At the DFT (PBEsol) level, diffusion of the pair of substitutional Cl and a vacancy on Si sites along the coincidence interface of Si-terminated NiSi2(111) with Ti-terminated TiN(111) (near-coincidence 7:12 cell, rotated through 10.9°, TiN layer under -2.8% and -2.8% in-plane strain) (remark: the same calculation in r2SCAN missed its lab check; an idealized interface) shows an energy change on moving the defect from bulk NiSi2 to the boundary (negative if energetically favourable) of -0.89 eV.

According to RPBE, diffusion of the Ni vacancy along the Σ5 (310)[001] symmetric tilt grain boundary in fluorite NiSi2 (remark: not checked against measurements) has an energy change on moving the defect from bulk NiSi2 to the boundary (negative if energetically favourable) of -0.85 eV.